amorphous Si3N4 with 4.3 NH2 and 4.3 NH per nm², reaction [CH3O3S]* + HfCp(NMe2)3 → NMe2* + [CH3O3S]Hf(C5H5)(NMe2)2 (HfCp(NMe2)3 = (cyclopentadienyl)tris(dimethylamido)hafnium) at a full inhibitor layer of methanesulfonic acid (bound by MeSO3H + NH2* → CH3SO3* + NH3; 3.4 per nm²), less one molecule per cell,, 1.16 nm² cell | rev-vdW-DF2//r²SCAN+rVV10 (remark: not checked against measurements; a higher saddle may lie on the way; an unconfirmed saddle; its edge-sharing tetrahedra may be unusually reactive; one patch of a glass that a learned potential made; the slab has a lower form) | apparent activation energy relative to the separated reactants: 2.44 eV | ΔE‡ (from the adsorbed state): 3.30 eV
amorphous Al2O3 with 7.2 OH per nm², reaction [C2H5O]* + Mo(cht)(CO)3 → [C2H5O]Mo(cht)(CO)2* + CO (Mo(cht)(CO)3 = tricarbonyl(cycloheptatriene)molybdenum) at a full inhibitor layer of ethanol (bound by EtOH + OH* → C2H5O* + H2O; 5.4 per nm²), less one molecule per cell,, 1.11 nm² cell | ωB97M-V//r²SCAN+rVV10 (remark: not checked against measurements; a spectator ligand has slipped on or left its metal; from a constrained structure, not a true saddle; one patch of a glass that a learned potential made; the slab has a lower form) | apparent activation energy relative to the separated reactants: 0.12 eV | ΔE‡ (from the adsorbed state): 1.14 eV
amorphous HfO2 with 6.7×10¹⁴ OH/cm², reaction O-H* + Hf(MeCp)2Me(OMe) → O-Hf(MeCp)2(OMe)* + CH4 (Hf(MeCp)2Me(OMe) = methoxo(methyl)bis(methylcyclopentadienyl)hafnium) at a full inhibitor layer of butylphosphonic acid (bound by BuPO3H2 + OH* → PC4H10O3* + H2O; 3.3 per nm²), 1.19 nm² of surface per supercell | r²SCAN+rVV10 (remark: not checked against measurements; a spectator ligand has slipped on or left its metal; an unconfirmed saddle; one patch of a glass that a learned potential made) | apparent activation energy relative to the separated reactants: 1.70 eV | ΔE‡ (from the adsorbed state): 2.61 eV | TS energy on the inhibited surface relative to that on the uninhibited surface, each at its best site: 2.32 eV
amorphous SiO2 with 4.1×10¹⁴ OH/cm², reaction O-[C3H9Si]* + HfCl4 → O-HfCl3* + [C3H9Si]Cl at a full inhibitor layer of (dimethylamino)trimethylsilane (bound by SiMe3(NMe2) + H* → SiC3H9* + C2H7N; 2.8 per nm²), less one molecule per cell,, 1.45 nm² of surface per supercell | HSE06-D3(BJ)//r²SCAN+rVV10 (remark: not checked against measurements; one patch of a glass that a learned potential made; the slab has a lower form) | apparent activation energy relative to the separated reactants: 0.71 eV | ΔE‡ (from the adsorbed state): 1.66 eV | adsorbed-product state energy with respect to the isolated reactants: -0.81 eV | E(separated products) − E(separated reactants): -0.25 eV
clean cobalt (0001) surface, reaction MoO2Cl2 → MoOCl2* + O* at a full inhibitor layer of acetylacetone (enol) (bound by Hacac → C5H7O2* + ½ H2; 2.7 per nm²), less one molecule per cell,, 1.47 nm² of surface per supercell | r²SCAN+rVV10 (remark: not checked against measurements; from a constrained structure, not a true saddle) | apparent activation energy relative to the separated reactants: -2.03 eV | ΔE‡ (from the adsorbed state): 0.48 eV | TS energy on the inhibited surface relative to that on the uninhibited surface, each at its best site: -0.02 eV
clean ruthenium (0001) surface, reaction RuO4 → RuO3* + O* at a full inhibitor layer of (dimethylamino)trimethylsilane (bound by SiMe3(NMe2) → SiC5H14N* + ½ H2; 1.9 per nm²), less one molecule per cell,, 1.57 nm² of surface per supercell | r²SCAN+rVV10 (remark: not checked against measurements; an unconfirmed saddle) | apparent activation energy relative to the separated reactants: -5.63 eV | TS energy on the inhibited surface relative to that on the uninhibited surface, each at its best site: -0.37 eV
fluorosilicate glass (SiOF) with 7% F (modelled as Si36F8O68), reaction Si-F + HF → Si-F + HF of one molecule with one Si-F bond, lowest found in a search over such bonds | r²SCAN on r²SCAN+rVV10 geometries (remark: barely checked against measurements; the glass is a bond-switching model; probably about 0.2 eV too low, to judge by coupled cluster on molecules) | relative TS energy ΔETS (w.r.t. the gas-phase reactant and guest-free glass): 1.11 eV
clean TiN(100) surface, reaction [C4H12NSi]* + Zr(NMe2)4 → NMe2* + [C4H12NSi]Zr(NMe2)3* (Zr(NMe2)4 = tetrakis(dimethylamido)zirconium) at a full inhibitor layer of bis(dimethylamino)dimethylsilane (bound by SiMe2(NMe2)2 → SiC4H12N* + C2H6N*; 1.1 per nm²), 1.78 nm² of surface per supercell | r²SCAN+rVV10 (remark: not checked against measurements; a higher saddle may lie on the way; from a constrained structure, not a true saddle) | apparent activation energy relative to the separated reactants: 1.96 eV | ΔE‡ (from the adsorbed state): 2.83 eV
glassy HfSiO4, reaction Hf-O + NH3 → Hf-NH2 + H-O of one molecule with one Hf-O bond, one typical bond, r = 2.16 Å, θ(Hf–O–Hf) = 90°/147° to it, nearest neighbors of attacked Hf: 7 O, of leaving O: 3 Hf | r²SCAN+rVV10 (remark: barely checked against measurements; a learned potential made the glass; other bonds change too; probably about 0.2 eV too low, to judge by coupled cluster on molecules; the search is unsure in glasses with a metal; the attacked bond doesn't fully break) | relative TS energy ΔETS (w.r.t. the gas-phase reactant and guest-free glass): 1.18 eV
clean tungsten (110) surface, reaction Mo(NMe2)4 → Mo(NMe2)3* + NMe2* (Mo(NMe2)4 = tetrakis(dimethylamido)molybdenum) at a full inhibitor layer of bis(dimethylamino)dimethylsilane (bound by SiMe2(NMe2)2 → SiC4H12N* + C2H6N*; 1.3 per nm²), less one molecule per cell,, 1.48 nm² of surface per supercell | optB88-vdW//r²SCAN+rVV10 (remark: not checked against measurements; the inhibitors move aside, over an unknown barrier) | apparent activation energy relative to the separated reactants: -2.44 eV | ΔE‡ (from the adsorbed state): 0.26 eV | TS energy on the inhibited surface relative to that on the uninhibited surface, each at its best site: 1.73 eV | adsorbed-product state energy with respect to the isolated reactants: -3.05 eV
amorphous Si2N2O, reaction Si-O + NH3 → Si-NH2 + H-O of one molecule with one Si-O bond, mean over 3 typical bonds | r²SCAN on r²SCAN+rVV10 geometries (remark: barely checked against measurements; a learned potential made the glass; probably about 0.2 eV too low, to judge by coupled cluster on molecules; at some sites the attacked bond doesn't fully break; at some sites a higher saddle may lie on the way) | relative TS energy ΔETS (w.r.t. the gas-phase reactant and guest-free glass): 3.24 eV
glassy LaAlO3, reaction La-O + NH3 → La-NH2 + H-O of one molecule with one La-O bond, min. found across such bonds | rev-vdW-DF2 on r²SCAN+rVV10 geometries (remark: barely checked against measurements; a learned potential made the glass; probably about 0.2 eV too low, to judge by coupled cluster on molecules; the search is unsure in glasses with a metal; the attacked bond doesn't fully break) | relative TS energy ΔETS (w.r.t. the gas-phase reactant and guest-free glass): -0.26 eV
Si(100)-(2×1), with one H on each dimer atom, reaction Si-H* + MoOCl4 → Si-MoOCl3* + HCl (ligand exchange on a hydrogen-ended surface), 1.18 nm² cell | rev-vdW-DF2//r²SCAN+rVV10 (remark: not checked against measurements; a higher saddle may lie on the way; the path was followed in a higher electronic state) | TS energy vs. separated reactants: 0.32 eV | barrier for the back reaction of the adsorbed products: 0.37 eV
glassy TiSi2O6, reaction Ti-O + H2O → Ti-OH + H-O of one molecule with one Ti-O bond, one site chosen for a low-lying TS, d(Ti–O) = 1.75 Å, ∠Ti–O–Ti = 99°, 4 O on the attacked Ti, 2 Ti on the leaving O | rev-vdW-DF2 on r²SCAN+rVV10 geometries (remark: barely checked against measurements; a learned potential made the glass; other bonds change too; probably about 0.2 eV too low, to judge by coupled cluster on molecules; the search is unsure in glasses with a metal; the attacked bond doesn't fully break; counted from a lower form of the glass) | relative TS energy ΔETS (w.r.t. the gas-phase reactant and guest-free glass): -0.18 eV
monoclinic ZrO2(-111), hydroxylated (4.5 bridging OH per nm²), reaction O-[C3H9Si]* + MoCl5 → O-MoCl4* + [C3H9Si]Cl at a full inhibitor layer of (dimethylamino)trimethylsilane (bound by SiMe3(NMe2) + H* → SiC3H9* + C2H7N; 3.0 per nm²), 1.33 nm² of surface per supercell | HSE06-D3(BJ)//r²SCAN+rVV10 (remark: not checked against measurements; a higher saddle may lie on the way; a surface atom is drawn up, over an unknown barrier; an unconfirmed saddle; other bonds change too) | apparent activation energy relative to the separated reactants: -0.13 eV | ΔE‡ (from the adsorbed state): 0.42 eV
(010) surface of fluorinated β-Ga2O3, 11.6 F atoms/nm², ligand transfer F* + Al(C2H5)3 → C2H5* + AlF(C2H5)2, which hands C2H5 to a top Ga atom (originally bonded to 3 F and 2 O), periodic surface cell, 1.37 nm² in area | rev-vdW-DF2//r²SCAN+rVV10 (remark: r2SCAN+rVV10 missed its lab check on barriers; the saddle may be that of another motion; the surface is metastable, as it has a lower form) | ETS relative to the separated reactants: -2.26 eV | ETS − E_products(ads): 0.58 eV | overall barrier including desorption (largest rise from any state to a later one): 1.40 eV
clean copper (111) surface, reaction RuO4 → RuO3* + O* at a full inhibitor layer of diethyl sulfide (bound by Et2S → C4H9S* + ½ H2; 2.7 per nm²), less one molecule per cell,, 1.48 nm² of surface per supercell | r²SCAN+rVV10 (remark: not checked against measurements) | apparent activation energy relative to the separated reactants: -3.19 eV | ΔE‡ (from the adsorbed state): 0.81 eV | TS energy on the inhibited surface relative to that on the uninhibited surface, each at its best site: -0.38 eV | adsorbed-product state energy with respect to the isolated reactants: -3.44 eV
porous organosilica glass (SiCOH) with Me/Si = 2/3 (simulation cell: Si27C18O45H54), reaction Si-O + HBr → Si-Br + H-O of one molecule with one Si-O bond, r(Si–O) = 1.63 Å, θ(Si–O–Si) = 151°, one bond selected for low E_product, attacked Si CN = 3 (O) + 1 (C), leaving O CN = 2 (Si) | PBE0-D3(BJ) on r²SCAN+rVV10 geometries (remark: barely checked against measurements; the glass is a bond-switching model; probably about 0.2 eV too low, to judge by coupled cluster on molecules) | relative TS energy ΔETS (w.r.t. the gas-phase reactant and guest-free glass): 0.82 eV | reaction barrier measured from the molecule's most stable state beside the bond: 1.20 eV
amorphous Ta2O5 with 4.7 OH per nm², reaction O-H* + MoO2Cl2 → O-MoO2Cl* + HCl at a full inhibitor layer of aniline (bound by aniline + OH* → C6H6N* + H2O; 3.9 per nm²), less one molecule per cell,, 1.27 nm² cell | rev-vdW-DF2//r²SCAN+rVV10 (remark: not checked against measurements; one patch of a glass that a learned potential made; the slab has a lower form) | apparent activation energy relative to the separated reactants: 0.15 eV | ΔE‡ (from the adsorbed state): 0.62 eV | TS energy on the inhibited surface relative to that on the uninhibited surface, each at its best site: 1.29 eV | adsorbed-product state energy with respect to the isolated reactants: -0.36 eV | E(separated products) − E(separated reactants): -0.15 eV
Si32P4O74 model of phosphosilicate glass with one phosphorus atom per eight silicon atoms, reaction P-O + H2O → P-OH + H-O of one molecule with one P-O bond, mean value for 3 representative bonds | rev-vdW-DF2 on r²SCAN+rVV10 geometries (remark: barely checked against measurements; the glass is a bond-switching model; probably about 0.2 eV too low, to judge by coupled cluster on molecules; the H passes by way of another atom; at some sites a higher saddle may lie on the way) | relative TS energy ΔETS (w.r.t. the gas-phase reactant and guest-free glass): 1.35 eV
Si30C10O55H30 supercell representing OSG (SiCOH) with 1 terminal methyl per 3 Si, reaction Si-O + H2 → Si-H + H-O of one molecule with one Si-O bond, r(Si–O) = 1.63 Å, θ(Si–O–Si) = 145°, one bond selected for low E_product, attacked Si CN = 3 (O) + 1 (C), leaving O CN = 2 (Si) | r²SCAN on r²SCAN+rVV10 geometries (remark: barely checked against measurements; the glass is a bond-switching model; probably about 0.2 eV too low, to judge by coupled cluster on molecules) | relative TS energy ΔETS (w.r.t. the gas-phase reactant and guest-free glass): 2.64 eV | reaction barrier measured from the molecule's most stable state beside the bond: 2.61 eV